Within PET-OMat-S (machine-learned potential), Ni2AgCu5 [C2/m] is found to have a lowest Γ-point phonon frequency excluding acoustic modes (imaginary reported as negative) of 61.99 cm-1.